Within r²SCAN, an In atom (bonded to 5 O; 3.88 Å from the defect) at an O vacancy (charge 0; the missing O was bonded to 2 In and 1 Zn; nearest metals In at 1.7 Å, In at 2.0 Å, Zn at 2.6 Å, Ga at 3.4 Å and Ga at 3.7 Å) in amorphous InGaZnO₄ (a-InGaZnO₄) (remark: not checked against measurements; a learned potential made the glass; with the core hole its sign may differ) is found to have an initial-state In 1s core-level binding energy shift relative to the In average in the defect-free film of 0.16 eV and a defect-induced initial-state shift in the In 1s binding energy of the same atom of 0.09 eV.